## gaseous Mn(C10H27Si3)(C9H21Si2) (C10H27Si3 has SMILES C[Si](C)(C)[C-]([Si](C)(C)C)[Si](C)(C)C, C9H21Si2 has SMILES C[Si](C)(C)C=C[CH-][Si](C)(C)C), from the crystal with space group P-1, Z = 2 per primitive cell
r²SCAN on an unrelaxed geometry taken from a crystal results
energy of the S = 3/2 state relative to the S = 5/2 state: 113 kJ/mol
energy of the S = 1/2 state relative to the S = 5/2 state: 206 kJ/mol